Computed values

Pb3SiC2, sheet by DFT (PBE) → electronic DOS in a window of about ±0.4 eV centered on the Fermi energy 0.310 states/eV per atom
Mg2SnSiN4 [I-4] by PET-MAD-S 1.6 (machine-learned potential) → formation enthalpy -0.91 eV per atom
monoclinic Ge1 Si1 W1 [No. 12], arsenic substituting for germanium (As(Ge)), 1 out of 12 by r2SCAN meta-GGA → electronic DOS in a window of about ±0.4 eV centered on the Fermi energy 0.171 states/eV per atom
cubic ordered Ba0.5Sr0.5Hf0.5Ti0.5O3 [No. 216], neutral vacancy on the hafnium sublattice (V(Hf)), 40-atom cell, chemical potentials of the pure elements by SevenNet-l3i5 (machine-learned potential) → E_form 15.32 eV
MoN [P63/mmc], (10-10) surface, 12.3 Å film by BLYP (remark: doubtful: it includes the strain energy of another functional's geometry) → γ_surf 1.53 J/m^2
rhombohedral C1 N1 Nb1 Ti1 [No. 160], chlorine substituting for carbon (Cl(C)), 14.3% Cl-doped by rev-vdW-DF2 → electronic DOS in a window of about ±0.4 eV centered on the Fermi energy 0.418 states/eV per atom
3R-tungsten(IV) sulfide [No. 160], nanosheet, 1 layer thick by DFT (PBE) → electron affinity 3.75 eV
Sn2Ge3S2Te3 [Cm], (010) surface, 4.1 Å film by DFT (PBEsol) → electron affinity 3.81 eV
orthorhombic Ge1 Ta2 Te1(010) surface [No. 44], 5.4 Å thick layer by DFT (PBE) → work function φ 4.14 eV
monoclinic Nb1 Se3 Ta1(010) surface [No. 11], 6.9 Å thick layer by r2SCAN meta-GGA → electronic DOS in a window of about ±0.2 eV centered on the Fermi energy 0.453 states/eV per atom
ordered BaGe0.5Si0.5, slab model of the (010) surface, around 8 Å in thickness, indices relative to the ordered structure's axes, outermost Si exchanged for As by DFT (PBE) → work function φ 3.13 eV
B2 TiZn(110) surface, 11.0 Å thick layer by DFT (PBEsol) → average nearest-neighbor distance 2.682 Å, slab thickness between the outermost nuclei 8.837 Å, minimum nearest-neighbour distance 2.676 Å
Na3LiScNbN4 [Pm] by PET-OMat-S (machine-learned potential) (remark: doubtful: the cell and its end members may not have kept one structure) → alloy formation enthalpy from the P2/m parent compounds Li4ScNbN4 and Na4ScNbN4 24.48 meV atom⁻¹
HfSiC2 [P3m1] by PW91 → computed Eg 1.24 eV
orthorhombic ordered AuBr0.75Cl0.25 [No. 44] by DFT (PBE) → mean atomic volume 31.4 A^3/atom
trigonal ordered InSe0.5S0.5 [No. 164], nanosheet, 4-layer by HSE06@PBE → computed Eg 1.48 eV
HfZr2N3 [I4/mmm], P substituting for N (next to 1 Hf and 5 Zr), 1 in 15 by r2SCAN meta-GGA → electronic DOS in a window of about ±0.4 eV centered on the Fermi energy 0.305 states/eV per atom
monoclinic ordered Si0.5Ge0.5 [No. 8], neutral vacancy on the germanium sublattice (V(Ge)) (site 6 of 6), Ge-rich case, periodic cell with 36 atoms by DFT (PBE) (remark: doubtful: it includes the strain energy of another functional's geometry) → E_form 2.39 eV
hexagonal S4 V1 W1 [No. 187], gallium substituting for vanadium (Ga(V)), 1 out of 4 by DFT (PBE) (remark: doubtful: it includes the strain energy of another functional's geometry) → substitutional energy 3.66 eV
trigonal C1 Ge1 Si2 [No. 156], neutral germanium-on-silicon antisite defect (Ge(Si)) (site 1 of 6), 36-atom cell, chemical potentials of the pure elements by DFT (PBEsol) → E_form 0.25 eV
cubic Ni1 Ru3 Si8 [No. 221] by optB88-vdW → mean atomic volume 15.2 A^3/atom
Sn4S7Se [R3m], As substituting for S (site 2 of 3), 1 in 14 by TPSS (remark: doubtful: the moment doesn't fit the electron count, so bands are partly filled on this k-mesh) → computed largest energy gap near the Fermi level 0.213 eV, computed HOMO-LUMO energy gap ΔEHL 0.000 eV
monoclinic zirconium chloride (ZrCl4) [No. 13] by PET-OMat-S+D3(BJ) (machine-learned potential) → formation enthalpy -2.11 eV per atom [lab value: formation enthalpy -980.5 kJ/mol (single crystal, 298 K)]
orthorhombic ordered Sn0.5Ge0.5Se0.5Te0.5 [No. 26], nanosheet, 3-layer by PBE0@PBE (remark: doubtful) → electron affinity 3.18 eV